First-principles data

Compound, Case, Theory, Transition-state interatomic distance of the Si–Si bond made in the reaction [Å], d(H–Si) at the TS (bond formed) [Å], d(Si–H) at the TS (bond cleaved) [Å], Lower bound on the imaginary frequency of the transition state [cm^-1]
otherwise H-covered Si(001) with a (2×1) reconstruction, "reaction SiHCl3(g) → SiCl3* + H* (dissociative adsorption) at the two atoms of one dimer (bare Si and bare Si), A = 2.36 nm² per surface cell", r2SCAN+rVV10, 3.07, 1.70, 1.58, 120